DFT results

| crystal | space group | case | method | remark | E_sol(In) vs. bulk In and N₂ [eV] |
|---|---|---|---|---|---|
| Ta4N5 | I4/m | In on N's site, the lowest of the inequivalent sites | RPBE on r2SCAN geometries | not checked against measurements | 5.83 |